Calculations on K(O2)F2 in C2/m with r2SCAN+rVV10 yield an avg. Bader charge (K) of 0.89 e, an avg. Bader charge (O) of 0.20 e and an avg. Bader charge (F) of -0.64 e. With r2SCAN+U, we obtain for BaFe2O4 in P6322 an avg. Bader charge (Ba) of 1.66 e, an avg. Bader charge (Fe) of 1.76 e and an avg. Bader charge (O) of -1.29 e.